| compound | functional | remark | ΔE for moving the solute from its most stable bulk Ir site to the segregation site (negative = downhill) [eV] |
|---|---|---|---|
| Ru diffusion along the Σ9 (221)[1-10] symmetric tilt grain boundary in fcc Ir | PBEsol | the same calculation in r2SCAN missed its lab check; not relaxed in its magnetic state | -0.05 |